DFT results

## low-density amorphous InGaZnO4 (5.24 g/cm³), O atom (bonded to 1 In, 1 Ga and 1 Zn; 3.60 Å from the defect) at interstitial H (charge +1; as a hydroxyl; nearest metals Zn at 2.4 Å, In at 2.6 Å, In at 2.9 Å, In at 3.1 Å and Ga at 3.2 Å)
LAK on r2SCAN geometries results
remark: such values missed their lab check; a learned potential made the glass
quadrupole coupling C_Q of ¹⁷O: 4.62 MHz